Calculated properties

| compound | symmetry | system | theory | unrelaxed formation energy [eV] | change of net moment [μB] |
|---|---|---|---|---|---|
| ZrCo₆Ge₆ | P6/mmm, #191 | neutral v_Zr, in the zirconium-rich limit | r2SCAN | 2.25 | 0.0 |